{"compound": "MgZnS2", "space_group": "I-42d", "system": "Li on Mg's site", "method": "r²SCAN, against HSE06's band edges", "acceptor transition level of the dopant relative to the valence-band maximum [eV]": 0.87, "ionization energy of the deepest defect level, measured from the nearer band edge [eV]": 0.87}